DFT results

Task: estimate the r2SCAN result for an In atom (bonded to 4 O; to 5 O without the defect; 2.97 Å from the defect) at interstitial H (charge -1; as H on metal; nearest metals In at 1.9 Å, Ga at 2.4 Å, In at 2.6 Å, Ga at 2.9 Å and In at 3.0 Å) in a-In-Ga-O (cation ratio In:Ga = 2:1) (remark: such values missed their lab check, which had only other elements; a learned potential made the glass; usually not the lowest form at this charge).
Answer: quadrupole coupling C_Q of ¹¹⁵In -208 MHz and field-gradient asymmetry η 0.72

Task: estimate the r2SCAN ΔSCF on r2SCAN+rVV10 geometries result for a C atom (in a molecule with no bond to the surface; bonded to 2 O and C) of intact adsorbed acetic acid on hydroxylated alpha-phase Al₂O₃ (0001) with 15.3 × 10¹⁴ bridging OH groups per cm² (0.73 nm⁻² coverage) (remark: less sure, as electrons probably drifted into a level that the hole pulls down).
Answer: core-level C 1s binding energy (from the vacuum level of the adsorbate-free surface, calibrated to one measured line) 293.65 eV

Task: estimate the r2SCAN + T-matrix and Boltzmann transport result for the oxygen interstitial in gallium arsenide (GaAs) (charge state -2, free-carrier scattering neglected, defect concentration 1 × 10²⁰ cm⁻³) (remark: this method missed its lab check on dopants that give free carriers; the defect's scattering is probably a little low).
Answer: lattice thermal conductivity at 300 K (with only the defect's force-constant change, as if it had no mass) 23.3 W/(m K)

Q: What does scalar-relativistic MP2 give for an isolated pair of neutral Ge and Se atoms (lowest electronic state found, head-on collision, by centre-of-mass energy) (remark: not checked against measurements)?
A: The distance of closest approach (at 1 eV) is 1.632 Å, the distance of closest approach (at 3 eV) is 1.582 Å, the distance of closest approach (at 10 eV) is 1.463 Å, the distance of closest approach (at 30 eV) is 1.280 Å, the distance of closest approach (at 100 eV) is 1.027 Å and the distance of closest approach (at 300 eV) is 0.807 Å.